Simulation summary

Zr2Pt2AlBi (space group I-42d) | GGA-PBEsol | lowest optical-branch frequency at the BZ center (negative for an imaginary mode) 81.97 cm-1
Nb3Br8, nanosheet | HSE (remark: doubtful: the average over energy may be far from the value at the Fermi level itself, and can even change the other way) | electronic density of states near the Fermi level (within about 0.4 eV) 0.254 states/eV per atom
Cu3FeSe4 (space group P-43m), Al substituting for Fe, 1 in 4 | GGA-PBEsol | lattice parameter a 5.438 Å | doped-site bond distance d_avg, averaged over the 4 nearest neighbours 2.487 Å | change in cell volume per atom -0.043 %
Sc4PtCu2Ga (space group R-3m), tungsten at the scandium position (14-fold site), 1 in 16 | PET-OMAD-S (machine-learned potential) | energy of substitution 2.85 eV
Sr2ScBiO6 (space group R-3), Lu substituting for Sr, 1 in 8 | r²SCAN | lattice parameter a 5.818 Å | lattice parameter c 14.26 Å | doped-site bond distance d_avg, averaged over the 3 nearest neighbours 2.288 Å | change in cell volume per atom 0.707 %
In4GaAlN3As3 (space group Cm) | HSE | electronic density of states near the Fermi level (within about 0.4 eV) 0.104 states/eV per atom
LaYBiTe (space group R3m), neutral bismuth on the yttrium site, 52-atom cell, from the pure elements | GGA-PBEsol | ΔE_f 2.88 eV
CaMgHg2Zn3S7 (space group Cm) | HSE | mean nearest-neighbour (NN) distance of magnesium for a coordination number of 4 2.455 Å | mean nearest-neighbour (NN) distance of calcium for a coordination number of 4 2.681 Å
MgTi2Pt2(100) (space group P4/mbm), 3.8 Å film | r²SCAN | electronic density of states near the Fermi level (within about 0.2 eV) 1.277 states/eV per atom
Fe2PtAl3 (space group P4/mmm) | BEEF-vdW | electronic density of states near the Fermi level (within about 0.4 eV) 0.782 states/eV per atom | spin polarization ratio near the Fermi energy -17.67 % | largest local magnetic moment (spin contribution) 0.181 Bohr magnetons
CoB2SnO6 (space group R-3), fluorine at the oxygen position, 1 in 18 | r²SCAN | total spin magnetic moment of the cell 8 Bohr magnetons | largest local magnetic moment (spin contribution) 2.490 Bohr magnetons
FeSi2 (space group P4/mmm), Nb substituting for Si, 1 in 16 | r²SCAN | energy of substitution 1.33 eV
Sc3Ru2Co, (110)-oriented film, about 9 Å thick ({110} on the underlying cubic axes), with Ni for the outermost Co | GGA-PBEsol | electronic density of states near the Fermi level (within about 0.2 eV) 0.886 states/eV per atom
Ag5Au3Sn (space group Imm2) | HSE | mean atomic volume 18.2 Å^3/atom
YWN3(001) (space group Cmcm), 6.0 Å film | HSE | calculated minimum direct band gap 3.723 eV
Sc3Pt2Au (space group P4/mmm), neutral platinum vacancy defect, 24-atom cell | r²SCAN | average outward displacement of the defect's nearest neighbors -0.028 Å | maximum host-atom displacement 0.158 Å